{"compound": "Sc2Ge4InGaTe10", "space_group": "P3m1", "method": "PET-OMat-S (machine-learned potential)", "remark": "doubtful: it includes the strain energy of another functional's geometry", "E_mix (ref. ScGe2InTe5 and ScGe2GaTe5, both P3m1) [meV per atom]": 1.396}